H-passivated GaP(001) with a 2×2 reconstruction, neutral Cd atom on Ga's site, one H atom per surface dimer, 1.18 nm² supercell by HSE06-D3(BJ)//r2SCAN+rVV10 (remark: r2SCAN+rVV10 missed its lab check; its electronic state is in doubt) -> segregation energy from the tenth atomic layer to the sixth atomic layer (negative if favourable) 0.01 eV